According to DFT-r2SCAN, Ag2CoO2 in P-3m1 has a cell volume per atom of 12.2 Å3/atom.